Computed values

According to r²SCAN, Al2C3Ta5 (space group R-3m, No. 166) (remark: doubtful: it includes the strain energy of another functional's geometry) has a formation energy of -0.65 eV/atom.